First-principles data

Within DFT (LDA), the (100) PdCuAsO surface (space group P4/nmm) (slab thickness = 7.8 Å) is found to have an electronic density of states near the Fermi level (within about 0.2 eV) of 0.567 states/eV per atom.
H substituting for O (site 4 of 4) in BaPbZr₂O₆ (space group Cm) (site fraction 1/18) was studied in DFT (LDA), where its calculated largest energy gap near the Fermi level equals 2.527 eV and its calculated energy gap between occupied and unoccupied states equals 0.000 eV.
the (010) Y₆PtZn₅ surface (space group Cmmm) (slab thickness = 14.9 Å) was studied in DFT-PBEsol, where its electron work function equals 3.6 eV.
Cl substituting for Se in a sheet of PtSe2 (4.17% Cl) was studied in DFT-HSE06, where its calculated largest energy gap near the Fermi level equals 1.655 eV and its calculated energy gap between occupied and unoccupied states equals 0.000 eV.
In substituting for Ga (site 2 of 4) in Ga4AlP3Sb2 (space group Cm) (1 in 12) was studied in DFT-r2SCAN, where its substitution energy equals 0.4 eV.
Within DFT-PBEsol, As substituting for Se (site 2 of 2) in NaCrSe₂ (space group R3m) (site fraction 1/14) is found to have a substitution energy of 1.7 eV.
Within r2SCAN+D3(BJ), Se substituting for As in In₂Ga₅As₂Sb₅ (space group Imm2) (site fraction 1/4) (remark: doubtful: it includes the strain energy of another functional's geometry) is found to have a substitution energy of 0.1 eV.
The (110) surface of TiPd (space group P4/mmm) (21.7 Å film) was studied in DFT-PBEsol, where its electronic density of states near the Fermi level (within about 0.2 eV) equals 1.279 states/eV per atom.
Within DFT-r2SCAN, V₂IrC (space group P6₃/mmc) is found to have an a of 2.840 Å, a lattice constant c of 13.04 Å, a crystallographic density Dx of 11.16 g/cm3, an avg. NN distance rNN of 2.167 Å and a minimum interatomic distance of 1.995 Å.
Within DFT-r2SCAN, a neutral O vacancy (4-fold site) in BiFeAl2O6 (space group R3) (40-atom cell, from the pure elements) (remark: not the ground state) is found to have a formation enthalpy of 3.7 eV.
Within HISS, the (001) Mg₂CuAs₂O₈ surface (space group P-1) (slab thickness = 12.4 Å) is found to have an E_vac − E_VBM of 9.6 eV.
Within DFT (LDA), a freestanding sheet of SnZnSSe (space group R3m) (1L) (remark: doubtful) is found to have an EA of 4.2 eV.